With transition-state theory on rev-vdW-DF2//r²SCAN+rVV10, we obtain for the reaction PhPO3H2 → C6H6O3P* + H* (by O-H scission; PhPO3H2 = phenylphosphonic acid) on a-HfO₂ slab with 6.7 surface OH per nm² (surface cell area 1.19 nm², p = 10 Pa) (remark: this method missed its lab check on sticking probabilities; no saddle was found; one patch of a glass that a learned potential made; the product can fall back, so it assumes a further step that takes 1 s) a log10 of the net rate per site in s⁻¹ at 150 °C, for this reaction in the absence of competing ones of 4.3, a log10 of the net rate per site in s⁻¹ at 250 °C, for this reaction in the absence of competing ones of 4.0, a log10 of the net rate per site in s⁻¹ at 350 °C, for this reaction in the absence of competing ones of 0.9 and a log10 of the net rate per site in s⁻¹ at 450 °C, for this reaction in the absence of competing ones of -1.6.

Calculations on gaseous W(CO)5(N2)⁺ (doublet, cation of: pentacarbonyl(dinitrogen)tungsten) with ωB97X-D3(BJ) yield a max. bond angle C-W-N of 180 deg.

With HISS + transition-state theory with a kT/h prefactor, we obtain for an In dangling bond (backed by two P and one O) near the interface of Al2O3 on In-terminated InP(001) (0.4 Å into the InP from interface 2, the lower cation-terminated (001) face of InP against Al2O3, total charge 0, reaction: In-H → bare In + H in a nearby bond) (remark: one path at one site in one model; the bonds that change differ from those named; not checked against measurements) a log10(kf/s⁻¹) with zero-point energy correction at 125 °C of -3.2 and a log10(kf/s⁻¹) with zero-point energy correction at 400 °C of 3.6.

With r²SCAN, we obtain for In-site W in c-In₂O₃ (In position of site symmetry C2, defect charge +3) a W displacement from the ideal lattice site of 0.04 Å.

Calculations on O-site F complexed with interstitial H in theta-Al₂O₃ (charge 0, at a 3-fold site of O, C1 symmetry, local vibrational mode: the 2nd highest of 3) with r²SCAN yield a H→D isotope shift of the defect's harmonic vibrational frequency of -477.1 cm^-1 and a ν(H)/ν(D) (harmonic, H → D at the defect) of 1.391.

Calculations on gaseous ZnEtPh (name: ethyl(phenyl)zinc) with ωB97M-V//ωB97X-D3(BJ) (remark: the ion is at best metastable) yield a Zn(4s) character of the attached electron's orbital at the anion's equilibrium geometry of 36 %, a C(2p) character of the attached electron's orbital at the anion's equilibrium geometry of 14 %, a C(2s) character of the attached electron's orbital at the anion's equilibrium geometry of 8 %, a proportion of the additional electron's orbital in the relaxed negative ion not described by the free atoms' occupied shells of 40 % and a √⟨r²⟩ of the excess-electron orbital at the anion's equilibrium structure of 2.6 Å.

Calculations on Dy/Ta co-substituted rutile TiO₂ (1 Dy and 1 Ta per 8 f.u., each replacing one Ti) (lowest-energy arrangement identified, zero stress, space group Cm (No. 8), axes of the ideal rutile cell with a ≤ b) with PBEsol on r²SCAN+rVV10 geometries (remark: this method missed its lab check) yield a clamped-ion permittivity ε∞,a of 6.26, an optical dielectric constant along the b axis of 6.26 and an ε∞ along c of 7.27.

Calculations on the reaction of adsorbed ZnCl with adsorbed H to form adsorbed Zn and adsorbed HCl on Ir(111) with rev-vdW-DF2 (remark: this method puts whole depositions too far uphill) yield a ΔE of reaction with adsorbates at infinite separation of 1.36 eV.

Calculations on a Ga atom (neighbours O at 1.84, 1.89 and 1.89 Å; nearest metal Zn at 2.95 Å; 1.84 Å from the defect) with the most spin in its sphere at an O vacancy (charge +1; the missing O was bonded to 1 Ga and 2 Zn; nearest metals Ga at 1.8 Å, Zn at 2.1 Å, Zn at 2.1 Å, Zn at 3.2 Å and Zn at 3.5 Å) in amorphous InGaZnO4 (cooled at 3 K/ps) with LAK on r²SCAN geometries (remark: not checked against measurements; a learned potential made the glass; the isotropic part lacks core polarization; this form is never the stable one in HSE06) yield a Ga-69 isotropic HFCC of 2335 MHz, a ⁶⁹Ga principal hyperfine coupling (smallest in magnitude) of 2257 MHz, an intermediate-magnitude principal value of the ⁶⁹Ga hyperfine tensor of 2257 MHz and a principal value of A(⁶⁹Ga) with the largest magnitude of 2491 MHz.

Calculations on gaseous MoO2(OiPr) (name: isopropoxodioxomolybdenum) with ωB97M-V//ωB97X-D3(BJ) (remark: not checked against measurements) yield a first vertical ionization energy of 8.83 eV, an adiabatic ionization potential of 8.51 eV, a vertical EA of 1.65 eV, an EA (adiabatic) of 1.90 eV and a vertical detachment energy (VDE) of the anion of 2.02 eV.

Calculations on tetragonal MgAl₂ (#141) with PBEsol + Boltzmann transport (remark: the same calculation in r2SCAN missed its lab check) yield a phonon-limited electrical resistivity along a at 673 K of 13.3 micro-ohm cm, a c-axis phonon-limited resistivity at 673 K of 15.3 micro-ohm cm and a phonon-limited electrical resistivity at 673 K, averaged over directions of 13.9 micro-ohm cm.

Calculations on the aqueous cleavage of the Si-N bond of Si(NH2)2F-NHSiH3 (a cluster model of silicon nitride) by acid hydrolysis with H3O⁺ (4 further explicit waters, etchant at 1 mol/L, associative path) with ωB97M-V/C-PCM//B3LYP-D4 (remark: this method missed its lab check; a structure keeps a stray imaginary mode) yield a G(INT2, adduct) − G(separated reactants) at 25 °C of -19.2 kJ mol⁻¹.